Simulation summary

At the r²SCAN with HSE06 band edges level, the point defect F_{O} in GaZn2O2N [Cmc21] (equilibrated with the crystal's decomposition phases) shows a defect formation energy at the valence band maximum (q = +1) of -1.66 eV and a defect formation energy at the valence band maximum (q = 0) of 0.95 eV.

According to r²SCAN with HSE06 band edges, the point defect In_{Sn} in antifluorite SnMg2 (optimal growth conditions for forming the defect) (remark: further charges may be stable) has a defect formation energy at the valence band maximum (q = -1) of 0.37 eV.